DFT results

Crystal, Symmetry, System, Theory, Result
trigonal ordered PtS0.25Se1.25Te0.5, "P3m1, No. 156", "iodine substitutional on tellurium (I_Te) (site 1 of 2), 1 in 6", r2SCAN+rVV10, N(E) within ~0.4 eV of EF 0.303 states/eV per atom
Ni3C, R-3c, "O substituting for C, 1 in 8", DFT-LDA, N(E) within ~0.4 eV of EF 0.678 states/eV per atom
hcp Al, -, -, DFT-LDA, N(E) within ~0.4 eV of EF 0.440 states/eV per atom
orthorhombic UFeSi, "Pnma, No. 62", "zirconium substitutional on uranium (Zr_U), 12.5% Zr", rVV10, N(E) within ~0.4 eV of EF 1.357 states/eV per atom; spin polarisation near the Fermi level 9.30 %; total spin moment per cell 3.31 μB; highest spin moment of any atom 0.561 μB